Crystal  System  Functional  Remark  Energy cost of releasing the etch product from the surface into the gas phase [eV]
amorphous AlF3  reaction Al(HCOO)* + 2 F* → Al vacancy + AlF2(HCOO)(g) at a top Al atom (originally bonded to 5 F), 1.39 nm² cell  RPBE//r²SCAN+rVV10  not checked against measurements; one site of one small amorphous model  2.39
amorphous Al₂O₃ surface with an F coverage of 7.2 nm⁻²  reaction Al(CO)2* + 3 F* → Al vacancy + AlF3(CO)2(g) at a top Al atom (originally bonded to 2 O and 2 F), lateral cell area of 1.11 nm²  r²SCAN+rVV10  not checked against measurements; a state may be metastable; one patch of a glass that a learned potential made; the surface is metastable, as it has a lower form  2.10